* reduced-density amorphous InGaZnO$_{4}$ (ρ = 4.75 g cm⁻³), In atom (neighbours O at 1.99, 2.03, 2.07 and 2.15 Å; nearest metal Ga at 2.90 Å; 4.58 Å from the defect) at an O vacancy (charge +1; the missing O was bonded to 1 In, 1 Ga and 1 Zn; nearest metals Zn at 1.9 Å, In at 2.1 Å, Ga at 2.1 Å, Ga at 3.1 Å and Zn at 3.7 Å): LAK on r2SCAN geometries (remark: not checked against measurements; a learned potential made the glass; the isotropic part lacks core polarization; this form is never the stable one in HSE06) Fermi contact term for ¹¹⁵In 31.1 MHz, principal value of A(¹¹⁵In) with the smallest magnitude 28.5 MHz, ¹¹⁵In hyperfine interaction along the principal axis of second-strongest coupling 29.8 MHz, strongest principal hyperfine coupling to the indium-115 nucleus 34.9 MHz
* α-Al$_{2}$O$_{3}$ (surface orientation (0001), no adsorbates), ordered monolayer of the thiol C11H24S (R-SH → RS* + H*, R = undecyl, H* on a surface anion), grafting density 2.56 molecules/nm², 1 per simulation cell: rev-vdW-DF2 (remark: this kind of calculation missed its lab check; such tilts were far too large) chain tilt with respect to the substrate normal 62 °
* the product complex of the gas-phase ligand exchange MoOCl3 + AlH(CH3)2 → MoH(O)Cl2 + Al(CH3)2Cl, doublet: PBE0-D3(BJ)//ωB97X-D3(BJ) (remark: not checked against measurements) H − H(separated reactants) at 298 K -193.5 kJ/mol
* wurtzite AlN with Sc on 50% of the cation sites, with the dopants confined to every second basal plane, stress-free, Al24Sc24N48 cell: r2SCAN+rVV10 mean Bader charge on Sc atoms 1.87 e, mean Bader charge on Al atoms 2.48 e, mean Bader charge on N atoms -2.17 e
* adsorbed AlFI$_{2}$ on Al-terminated Al$_{3}$Ta(110): r2SCAN+rVV10//rev-vdW-DF2 (remark: the same calculation in rev-vdW-DF2 missed its lab check on binding energies) adsorption free energy in the harmonic approximation at 200 °C and 10 Pa -1.45 eV, adsorption free energy in the harmonic approximation at 300 °C and 10 Pa -1.18 eV, adsorption free energy in the harmonic approximation at 400 °C and 10 Pa -0.90 eV
* sinoite (disilicon dinitride oxide), Al$_{\mathrm{Si}}$–v$_{\mathrm{O}}$ pair, charge 0, spin 1/2, about C1 symmetry, nucleus: N with 3 Si at 1.71 to 1.74 Å, 1.71 Å from the atom with the most spin, the highest in isotropic coupling's size of 3 such: HSE06 (remark: this charge is never the stable one) a$_{iso}$(¹⁴N) 23.1 MHz, b(¹⁴N) in A∥ = a + 2b 3.38 MHz, ¹⁴N nuclear quadrupole coupling constant -2.26 MHz, nuclear quadrupole coupling asymmetry η 0.20, site spin magnetisation (Voronoi-cell integration) 0.066 electrons, s-projected spin magnetization within the atom's PAW sphere 0.008 electrons
* polar orthorhombic (Pca21) ZrO2 with Sr on 3.12% of the cation sites and compensating vacancies on 1.56% of the O sites, (001) film at 0% biaxial strain, one quasi-random Zr31SrO63 cell, uniform polarization reversal with oxygen crossing the cation planes, through Pbcm: r2SCAN (remark: the same calculation in r2SCAN+rVV10 missed its lab check; real films switch at far lower fields) intrinsic coercive field for forward switching, from the steepest slope of the energy path 15.4 MV/cm, intrinsic coercive field from max. dE/dP along the path, backward switching 15.4 MV/cm
* beta-Si$_{3}$N$_{4}$ (0001) (clean surface), C atom (in C3H9Si; bonded to 3 H and Si; C-Si 1.86 Å) of the adsorbed product of the step SiMe3(NMe2) → SiMe3* + NMe2*, adsorbed at a surface density of 0.67 × 10¹⁴ per cm²: HSE06 ΔSCF on r2SCAN+rVV10 geometries (remark: not checked against measurements; the surface is metastable, as it has a lower form; the product may have lower forms) ΔE$_{B}$(C 1s) relative to C bound to one Si and 3 H in gaseous (CH3)3SiN(CH3)2 -0.52 eV
* bulk GaN (P63mc) in which silicon occupies 2.78% of the nitrogen positions (impurity density 1.2×10²¹ cm⁻³), periodic neutral impurities, r2SCAN lattice of the undoped host, spin-orbit coupling neglected: LAK on r2SCAN geometries (remark: not checked against measurements) shift of the conduction band minimum on doping, referenced to the host atomic cores 0.117 eV, band-unfolding weight of the CBM state 93 %, proportion of the CBM wavefunction residing on Si 0.8 %, minority-spin CBM minus majority-spin CBM 0.018 eV
* an extra Al atom in amorphous Si4O5N2, charge 0, mean over cells' lowest sites: HSE06 on r2SCAN geometries (remark: not checked against measurements; a learned potential made the glass; charge or spin leaves the guest in some cells) dissolution energy with respect to a free Al atom -3.13 eV
* atomic Cl adsorbed on fluorinated hexagonal La2O3(0001), with 15.0 F per nm², adsorbate surface density 0.83 × 10¹⁸ m⁻²: r2SCAN+rVV10 (remark: not checked against measurements; one of several forms of this termination; the surface is metastable, as it has a lower form) E$_{ads}$ (negative for stable adsorption) -1.49 eV, adsorption energy relative to ½ Cl$_{2}$ -0.18 eV
* zincite (zinc oxide), Cu$_{\mathrm{Zn}}$–v$_{\mathrm{O}}$ pair, in the q = -1 charge state: r2SCAN (remark: such values missed their lab check, which had only other elements) initial-state E$_{B}$(defective) − E$_{B}$(pristine) for Zn 2p, averaged over 3 atoms 2.0 Å from the defect center 0.45 eV, Zn 2p E$_{B}$(defective) − E$_{B}$(pristine) in the initial-state picture for an atom 3.1 Å from the defect centre -0.45 eV, Zn 2p E$_{B}$(defective) − E$_{B}$(pristine) in the initial-state picture for an atom 3.4 Å from the defect centre -0.45 eV
* ZrH⁺ formation from gas-phase ZrHF (e⁻ + ZrHF → ZrH⁺ + F + 2e⁻): PBE0-D3(BJ)//ωB97X-D3(BJ) (remark: not checked against measurements) thermodynamic threshold (T = 0 K) 13.25 eV
* aqueous-phase reaction ZrF$_{3}$(OH)(H$_{2}$O)$_{4}$ → ZrF$_{3}$(OH)$_{2}$(H$_{2}$O)⁻ + 2 H$_{2}$O + H⁺: DLPNO-CCSD(T)/CBS//B3LYP-D4 plus ωB97M-V/SMD solvation with no outer waters and a literature proton hydration energy (remark: the same calculation in ωB97M-V/SMD missed its lab check; the method's mean absolute error on like measurements is 4.4 log units) pK_a at 25 °C 0.8
* Fd-3m Si_(1−x)C_x with x = 0.781% (3.9×10²⁰ substitutional C atoms per cm³), periodic neutral impurities, r2SCAN lattice of the undoped host, spin-orbit coupling neglected: TASK on r2SCAN geometries (remark: not checked against measurements) valence-band shift ΔE$_{v}$ relative to the undoped crystal, aligned at the host cores 0.000 eV, spectral weight retained by the valence band edge 98 %, C character of the VBM 0.7 %, shift of the conduction band minimum on doping, referenced to the host atomic cores -0.007 eV, band-unfolding weight of the CBM state 94 %, proportion of the CBM wavefunction residing on C 1.5 %
* isolated neutral Be–Mo atom pair, lowest-lying state found, measured from the free-atom dissociation limit: scalar-relativistic Hartree-Fock (remark: not checked against measurements) interatomic potential at 0.8 Å 87.44 eV, interatomic potential at 0.9 Å 55.05 eV, interatomic potential at 1 Å 35.28 eV, interatomic potential at 1.1 Å 23.46 eV, interatomic potential at 1.2 Å 16.47 eV, interatomic potential at 1.3 Å 11.92 eV
* orthorhombic Hf$_{0.5}$Zr$_{0.5}$O$_{2}$ MIM capacitor with (111)-oriented TiN electrodes, 5.6 added O atoms per nm² and one Hf replaced by Ti, in orthorhombic Hf$_{0.5}$Zr$_{0.5}$O$_{2}$, 3.0 Å from the outermost electrode plane at interface 1, site coordinated by 7 O, areal density 6.3×10¹³ cm⁻²: PBEsol (remark: one site in one model) number of electrons transferred from the defect to the electrode (Bader) -0.37, atoms-in-molecules (AIM) net charge on the titanium atom 1.75 e
* single Ga atom on free-standing monolayer 1H-TaS$_{2}$ with a single Ta vacancy: r2SCAN+rVV10 on rev-vdW-DF2 geometries (remark: not checked against measurements; a trap on the path costs more to leave; noisy, as this method makes the sheet falsely magnetic) ΔE‡ for passage through the sheet, relative to the landing site 0.04 eV
* gas-phase reaction RhI3 → RhI2 + I: PBE0-D3(BJ) (remark: not checked against measurements; a ground state's spin is unsure) BDE at 298 K 161.8 kJ/mol, molar reaction entropy Δ_rS_m at 298 K and 1 bar 130 J/(mol K)
* amorphous multicomponent oxide with In, Ga and Zn cations in a mole ratio of 2:1:2, O atom (bonded to 1 Ga and 3 Zn; 3.00 Å from the defect) at an O vacancy holding two H (charge +2; as one H on metal and a hydroxyl; the missing O was bonded to 1 In, 1 Ga and 2 Zn; nearest metals Zn at 1.8 Å, Zn at 2.0 Å, Ga at 2.2 Å, In at 2.9 Å and Zn at 3.3 Å): r2SCAN (remark: such values missed their lab check; a learned potential made the glass) ¹⁷O C_Q 2.54 MHz, asymmetry parameter of the nuclear quadrupole interaction 0.82
* isolated neutral Cu–Ba atom pair, lowest electronic state found, interaction energy divided by the bare nuclear Coulomb repulsion: scalar-relativistic r2SCAN (remark: not checked against measurements) Coulomb screening function at an internuclear distance of 0.3 Å 0.124, Coulomb screening function at an internuclear distance of 0.35 Å 0.0971, Coulomb screening function at an internuclear distance of 0.4 Å 0.0778, Coulomb screening function at an internuclear distance of 0.45 Å 0.0615, Coulomb screening function at an internuclear distance of 0.5 Å 0.0488, Coulomb screening function at an internuclear distance of 0.6 Å 0.0323
* InAs:C (F-43m, [C] = 1.1×10²¹ cm⁻³, 6.25% of the As sublattice), neutral dopant repeated periodically, cell clamped at the dopant-free r2SCAN+rVV10 lattice, SO coupling ignored: r2SCAN (remark: not checked against measurements) free holes per dopant 1
* Ti$_{5}$Si$_{3}$ (pentatitanium trisilicide) (P6$_{3}$/mcm), Co$_{\mathrm{Si}}$ center: RPBE on r2SCAN geometries μ(Co) 0.0 Bohr magnetons
* vacuum-separated ZrO$_{2}$ (101) slab containing 3 cation planes and constructed from the non-centrosymmetric orthorhombic structure (space group Pca2_1), polar axis along c, clean surfaces, labeled by the as-cut polarization: r2SCAN+rVV10 (remark: not checked against measurements; the film left that phase as it relaxed, and what it became depends on the search) slab energy in excess of the bulk crystal divided by the total area of both surfaces 1.800 J/m2, E − E(bulk monoclinic P21/c) 1423.6 meV per cation, E$_{vac}$ at the face with positive polarisation charge referenced to E$_{vac}$ at the face with negative polarisation charge 0.00 eV